{"compound": "CdSnSb2", "space_group": "I-42d, No. 122", "method": "PBEsol", "E_f [eV per atom]": 0.01}
{"compound": "MoMn2Al", "space_group": "Fm-3m", "method": "PBEsol", "E_f [eV per atom]": -0.20}
{"compound": "Mg5Zn", "space_group": "P4/mmm, No. 123", "method": "PET-OMat-S (machine-learned potential)", "E_f [eV per atom]": -0.02}
{"compound": "ordered Ba0.75Sr0.25O", "space_group": "Amm2, No. 38", "method": "MACE-MPA-0 (machine-learned potential)", "E_f [eV per atom]": -2.61}
{"compound": "TiSi4C5", "space_group": "Cm, No. 8", "method": "PBEsol", "E_f [eV per atom]": -0.17}
{"compound": "wolframite-type FeVO4", "space_group": "P2/c", "experiment": "FeVO4 (P-1): formation enthalpy = -277.72 kcal/mol (298 K)", "method": "r2SCAN", "remark": "not the ground state; doubtful: it includes the strain energy of another functional's geometry", "E_f [eV per atom]": -2.15}
{"compound": "Pb5SnSe5S", "space_group": "Pm, No. 6", "method": "HSE06", "E_f [eV per atom]": -0.56}
{"compound": "Rb4HfTe4", "space_group": "I-42m, No. 121", "method": "r2SCAN", "E_f [eV per atom]": -1.24}